m-HfO2(010) with TiN(001) top and bottom electrodes and 7.5 additional O atoms per nm², N atom (bonded to 4 Ti at 2.02 to 2.17 Å and 1 Al at 2.06 Å; bonded to the added Al; 0.3 Å into the electrode from the electrode's outer plane) at Al on Ti's site (in the electrode's outer plane) in a stack by r2SCAN ΔSCF (remark: atoms' shifts narrowly missed their lab check; one small model of the interface) => N 1s BE (vs. EF, calibrated to one measured line) 396.11 eV, N 1s core-level shift (CLS) referenced to the mean binding energy within the electrode in the absence of the defect -0.95 eV
NH/TiN(111) (1 ML, bulk-continuation N sites), surface N atom (bonded to H and 3 Ti, and to Mg of the adsorbate; 0.1 Å above the adsorbate-free surface's top heavy atom; one of 2 alike) beside the adsorbed product of the step N-H* + MgCp2 → N-Mg(C5H5)* + CpH, coverage 1.08 per nm² by r2SCAN ΔSCF on r2SCAN+rVV10 geometries (remark: its lab check passed, but had no case like this; an idealized termination; the product may have lower forms) => N 1s binding energy (referenced to the Fermi level, calibrated to one measured line) 396.89 eV, N 1s chemical shift referenced to the substrate's own N 1s line -0.33 eV, N 1s BE shift from the substrate line (initial-state part only) -0.92 eV, final-state (screening) contribution to the N 1s binding energy shift from the substrate line 0.59 eV
NH2/NH-terminated β-Si3N4(0001) with 6.0 NH2 nm⁻² and 6.0 NH nm⁻², N atom (in Cl5H5HfN3Si2; bonded to H, Si and Hf) of the adsorbed product of the step Hf-N-H* + Si2Cl6 → Hf-N-Si(SiCl3)Cl2* + HCl (earlier: HfCl4 binds at N-H and loses Cl as HCl, then NH3 replaces the grafted group's Cl with NH2, releasing HCl (three times); SiCl3 = trichlorosilyl), coverage 0.67 per nm² by r2SCAN ΔSCF on r2SCAN+rVV10 geometries (remark: its lab check passed, but had no case like this; the product may have lower forms) => N 1s core-level binding energy (CLBE, from the surface's pre-adsorption vacuum level, aligned to one measured peak) 400.16 eV, N 1s chemical shift referenced to the substrate's own N 1s line -0.26 eV, N 1s BE shift from the substrate line (initial-state part only) -0.40 eV, final-state (screening) contribution to the N 1s binding energy shift from the substrate line 0.14 eV
bare C54-phase TiSi2(001), N atom (bonded to 2 C and Ta; N-C 1.45 Å, N-Ta 1.98 Å) of intact adsorbed Ta(NMe2)5, coverage 0.64 per nm² by RPBE ΔSCF on r2SCAN+rVV10 geometries (remark: its lab check passed, but had no case like this; the thin slab distorts; the surface is metastable, as it has a lower form; at best metastable, as a reacted form is lower; the hole is probably overscreened in this small cell; a charge-transfer final state, so the main line may lie higher) => N 1s binding energy (referenced to the Fermi level, calibrated to one measured line) 399.45 eV
(0001) face of AlN with three quarters of its outermost aluminum atoms bound to OH and the remainder to H2O, N atom (in NH4, which has no bond to the surface; bonded to 4 H; donating 3 H bonds to O) of reacted NH3 (turned into NH4 (with H from the slab, with no bond to the surface)), coverage 1.00 per nm² by PBEsol ΔSCF on r2SCAN+rVV10 geometries (remark: its lab check passed, but had no case like this; the slab has an unscreened polarization field; the surface is metastable, as it has a lower form; the slab's own field lowers the top's lines by roughly 0.55 eV against the substrate's; other products may be lower) => N 1s core-level binding energy (CLBE, from the surface's pre-adsorption vacuum level, aligned to one measured peak) 405.85 eV, N 1s chemical shift referenced to the substrate's own N 1s line 3.95 eV
am-SiO2 with a surface F concentration of 4.1 at./nm², N atom (bonded to 2 C and Hf; one of 3 alike) of intact adsorbed Hf(NEtMe)4, coverage 0.69 per nm² by PBEsol ΔSCF on r2SCAN+rVV10 geometries (remark: its lab check passed, but had no case like this; one small patch, and a learned potential made the glass; the surface is metastable, as it has a lower form) => N 1s core-level binding energy (CLBE, from the surface's pre-adsorption vacuum level, aligned to one measured peak) 403.51 eV
clean (10-10) surface of wurtzite ZnO, N atom (in H3N2; bonded to H and N, and to Zn of the surface) of the adsorbed product of the step N2H4 → NHNH2* + H* (N2H4 dissociates at a bond to H), coverage 0.75 per nm² by r2SCAN ΔSCF on r2SCAN+rVV10 geometries (remark: the product may have lower forms) => N 1s core-level binding energy (CLBE, from the surface's pre-adsorption vacuum level, aligned to one measured peak) 403.38 eV
amorphous Al2O3 with 7.2 OH per nm², N atom (in C16H41N4Ta; bonded to C and Ta) of reacted Ta(NtBu)(NEt2)3 (turned into C16H41N4Ta (with H2 from the slab, on O)), coverage 0.45 per nm² by r2SCAN ΔSCF on r2SCAN+rVV10 geometries (remark: its lab check passed, but had no case like this; one small patch, and a learned potential made the glass; the surface is metastable, as it has a lower form; other products may be lower) => N 1s core-level binding energy (CLBE, from the surface's pre-adsorption vacuum level, aligned to one measured peak) 401.55 eV
clean (-111)-oriented monoclinic HfO2 surface, N atom (bonded to 2 C and Zr, and to Hf of the surface; one of 2 alike) of intact adsorbed Zr(NMe2)4, coverage 0.76 per nm² by HSE06 ΔSCF on r2SCAN+rVV10 geometries (remark: its lab check passed, but had no case like this) => N 1s core-level binding energy (CLBE, from the surface's pre-adsorption vacuum level, aligned to one measured peak) 402.89 eV
bare Cu(111), N atom (bonded to 2 C and Ge; N-C 1.47 to 1.48 Å, N-Ge 1.89 Å) of intact adsorbed Ge(NMe2)4, coverage 1.14 per nm² by RPBE ΔSCF on r2SCAN+rVV10 geometries (remark: its lab check passed, but had no case like this; the hole is probably overscreened in this small cell) => N 1s binding energy (referenced to the Fermi level, calibrated to one measured line) 399.31 eV
Ir(111)-(2×2) with 0.25 ML of O in fcc sites, N atom (in C2H7NSi; bonded to 2 C and Si, and to Ir of the surface) of reacted SiH3(NMe2) (split into C2H7NSi (on Ir and O), H (on Ir) and OH (with O from the slab, with no bond to the surface)), coverage 0.98 per nm² by RPBE ΔSCF on r2SCAN+rVV10 geometries (remark: its lab check passed, but had no case like this; other products may be lower) => N 1s binding energy (referenced to the Fermi level, calibrated to one measured line) 398.69 eV
clean (111) surface of nickel, N atom (in H3N2; bonded to H and N, and to 2 Ni of the surface) of the adsorbed product of the step N2H4 → NHNH2* + H* (N2H4 dissociates at a bond to H), coverage 1.20 per nm² by RPBE ΔSCF on r2SCAN+rVV10 geometries (remark: the product may have lower forms) => N 1s binding energy (referenced to the Fermi level, calibrated to one measured line) 398.96 eV
clean (110) surface of tantalum, N atom (bonded to 2 C, and to 2 Ta of the surface) of intact adsorbed pyridine, coverage 0.81 per nm² by RPBE ΔSCF on r2SCAN+rVV10 geometries (remark: its lab check passed, but had no case like this) => N 1s binding energy (referenced to the Fermi level, calibrated to one measured line) 398.65 eV
amorphous Si2N2O slab with 1.7 NH2/nm², 3.4 OH/nm² and 3.4 NH/nm² on its surface, surface N atom (bonded to 2 H and 2 Si; donating an H bond to Br, donating an H bond to N; 2.1 Å below the adsorbate-free surface's top heavy atom) beside reacted HBr (split into Br (with no bond to the surface) and H (on N)), coverage 0.85 per nm² by r2SCAN ΔSCF on r2SCAN+rVV10 geometries (remark: its lab check passed, but had no case like this; one small patch, and a learned potential made the glass; the surface is metastable, as it has a lower form; other products may be lower) => N 1s core-level binding energy (CLBE, from the surface's pre-adsorption vacuum level, aligned to one measured peak) 404.19 eV, N 1s chemical shift referenced to the substrate's own N 1s line 1.99 eV, N 1s BE shift from the substrate line (initial-state part only) 1.63 eV, final-state (screening) contribution to the N 1s binding energy shift from the substrate line 0.36 eV
hydroxylated cubic bixbyite In2O3(111) (3.4 bridging OH/nm²), N atom (in C12H33HfN4; bonded to 2 C and Hf; N-C 1.47 Å, N-Hf 2.11 Å) of reacted Hf(NEtMe)4 (turned into C12H33HfN4 (with H from the slab, on O)), coverage 0.56 per nm² by PBEsol ΔSCF on r2SCAN+rVV10 geometries (remark: its lab check passed, but had no case like this; other products may be lower) => N 1s core-level binding energy (CLBE, from the surface's pre-adsorption vacuum level, aligned to one measured peak) 402.68 eV
bare GaN(10-10), surface N atom (bonded to H and 3 Ga; level with the adsorbate-free surface's top heavy atom) beside the adsorbed product of the step H2 → H* + H* (H2 dissociates at a bond to H), coverage 1.01 per nm² by PBEsol ΔSCF on r2SCAN+rVV10 geometries (remark: its lab check passed, but had no case like this; the product may have lower forms) => N 1s core-level binding energy (CLBE, from the surface's pre-adsorption vacuum level, aligned to one measured peak) 402.86 eV, N 1s chemical shift referenced to the substrate's own N 1s line 0.78 eV
bare, unpassivated (101) surface of the anatase polymorph of TiO2, N atom (bonded to H and 2 C, and to Ti of the surface) of intact adsorbed HNMe2, coverage 0.86 per nm² by r2SCAN ΔSCF on r2SCAN+rVV10 geometries => N 1s core-level binding energy (CLBE, from the surface's pre-adsorption vacuum level, aligned to one measured peak) 405.41 eV
clean GaAs(110), N atom (bonded to 2 H and N) of intact adsorbed N2H4, coverage 0.74 per nm² by HSE06 ΔSCF on r2SCAN+rVV10 geometries (remark: its lab check passed, but had no case like this) => N 1s core-level binding energy (CLBE, from the surface's pre-adsorption vacuum level, aligned to one measured peak) 405.48 eV
hydroxylated monoclinic ZrO2(-111), with 4.5 bridging OH per nm², N atom (in C6H18N3Ti; bonded to 2 C and Ti) of the adsorbed product of the step O-H* + Ti(NMe2)4 → O-Ti(NMe2)3* + HNMe2, coverage 0.75 per nm² by HSE06 ΔSCF on r2SCAN+rVV10 geometries (remark: its lab check passed, but had no case like this; the product may have lower forms) => N 1s core-level binding energy (CLBE, from the surface's pre-adsorption vacuum level, aligned to one measured peak) 402.26 eV
clean MgO(100), N atom (bonded to 2 C and Si, and to Mg of the surface; one of 2 alike) of intact adsorbed SiH2(NEt2)2, coverage 0.57 per nm² by HSE06 ΔSCF on r2SCAN+rVV10 geometries (remark: its lab check passed, but had no case like this) => N 1s core-level binding energy (CLBE, from the surface's pre-adsorption vacuum level, aligned to one measured peak) 402.69 eV
Si(100)-(2×1), with one NH2 and one H on each dimer, and every NH2 on the same side of the row, surface N atom (bonded to 2 H and Si, and to Ta of the adsorbate; donating an H bond to N; 0.1 Å below the adsorbate-free surface's top heavy atom) beside intact adsorbed TaCl5, coverage 0.85 per nm² by HSE06 ΔSCF on r2SCAN+rVV10 geometries (remark: its lab check passed, but had no case like this) => N 1s core-level binding energy (CLBE, from the surface's pre-adsorption vacuum level, aligned to one measured peak) 403.31 eV
pristine NiSi(010) in the Pnma setting with b as the smallest lattice parameter, N atom (bonded to 2 C and Si, and to Si of the surface) of intact adsorbed SiH3(NMe2), coverage 0.89 per nm² by PBEsol ΔSCF on r2SCAN+rVV10 geometries (remark: its lab check passed, but had no case like this; the thin slab distorts; the surface is metastable, as it has a lower form) => N 1s binding energy (referenced to the Fermi level, calibrated to one measured line) 400.20 eV
a-InGaZnO4 with OH coverage of 6.9 nm⁻², N atom (in C12H29N3Ta; bonded to C and Ta) of the adsorbed product of the step O-H* + Ta(NtBu)(NEt2)3 → O-Ta(NtBu)(NEt2)2* + HNEt2, coverage 0.86 per nm² by PBEsol ΔSCF on r2SCAN+rVV10 geometries (remark: its lab check passed, but had no case like this; one small patch, and a learned potential made the glass; the surface is metastable, as it has a lower form; the product may have lower forms) => N 1s core-level binding energy (CLBE, from the surface's pre-adsorption vacuum level, aligned to one measured peak) 401.23 eV
Ge(100)-(2×1) with every dimer capped by one OH and one H, the OH groups aligned on one side of the row, N atom (in N2, which has no bond to the surface; bonded to N; accepting an H bond from O; one of 2 alike) of reacted N2O (split into N2 (with no bond to the surface) and O (on Ge)), coverage 0.78 per nm² by r2SCAN ΔSCF on r2SCAN+rVV10 geometries (remark: other products may be lower; less sure, as electrons probably drifted into a level that the hole pulls down; a charge-transfer final state, so the main line may lie higher) => N 1s core-level binding energy (CLBE, from the surface's pre-adsorption vacuum level, aligned to one measured peak) 406.15 eV
Si0.5Ge0.5(100)-(2×1):Cl with one Cl per dimer atom, N atom (bonded to 2 C and Hf; one of 3 alike) of intact adsorbed Hf(NMe2)4, coverage 0.82 per nm² by HSE06 ΔSCF on r2SCAN+rVV10 geometries (remark: its lab check passed, but had no case like this; one random arrangement of the alloy; at best metastable, as a reacted form is lower) => N 1s core-level binding energy (CLBE, from the surface's pre-adsorption vacuum level, aligned to one measured peak) 403.19 eV
clean (111) surface of rhodium, N atom (in a molecule with no bond to the surface; bonded to 2 C and Si) of intact adsorbed SiH3(NiPr2), coverage 1.01 per nm² by PBEsol ΔSCF on r2SCAN+rVV10 geometries (remark: its lab check passed, but had no case like this; at best metastable, as a reacted form is lower; the hole is probably overscreened in this small cell) => N 1s binding energy (referenced to the Fermi level, calibrated to one measured line) 397.92 eV
TaN(100) (cubic, clean, distorted), surface N atom (bonded to 4 Ta, and to Zn of the adsorbate; 0.2 Å above the adsorbate-free surface's top heavy atom) beside intact adsorbed ZnEt2, coverage 0.65 per nm² by RPBE ΔSCF on r2SCAN+rVV10 geometries (remark: its lab check passed, but had no case like this; the thin slab distorts; the surface is metastable, as it has a lower form; the slab is probably too thin, so it may be 0.4 eV off) => N 1s binding energy (referenced to the Fermi level, calibrated to one measured line) 397.75 eV, N 1s chemical shift referenced to the substrate's own N 1s line -0.69 eV
clean (111) surface of aluminum, N atom (in N2, which has no bond to the surface; bonded to N; one of 2 alike) of reacted N2O (split into N2 (with no bond to the surface) and O (on Al)), coverage 0.91 per nm² by PBEsol ΔSCF on r2SCAN+rVV10 geometries (remark: its lab check passed, but had no case like this; other products may be lower; a charge-transfer final state, so the main line may lie higher) => N 1s binding energy (referenced to the Fermi level, calibrated to one measured line) 400.49 eV
hydroxyl-terminated hexagonal La2O3(0001) with a surface OH density of 10.0 nm⁻², N atom (in C4H13HfN2O; bonded to 2 C and Hf; accepting an H bond from O; one of 2 alike) of the adsorbed product of the step O-Hf(NMe2)3* + H2O → O-Hf(NMe2)2(OH)* + HNMe2 (earlier: Hf(NMe2)4 binds at O-H and loses NMe2 as HNMe2), coverage 0.83 per nm² by HSE06 ΔSCF on r2SCAN+rVV10 geometries (remark: its lab check passed, but had no case like this; one of several forms of this termination; the surface is metastable, as it has a lower form; the product may have lower forms; a little less sure, as it converged slowly) => N 1s core-level binding energy (CLBE, from the surface's pre-adsorption vacuum level, aligned to one measured peak) 400.98 eV
clean (0001) surface of ruthenium, N atom (bonded to H, C and Si; one of 2 alike) of intact adsorbed SiH2(NHtBu)2, coverage 0.63 per nm² by r2SCAN ΔSCF on r2SCAN+rVV10 geometries (remark: its lab check passed, but had no case like this; at best metastable, as a reacted form is lower) => N 1s binding energy (referenced to the Fermi level, calibrated to one measured line) 397.88 eV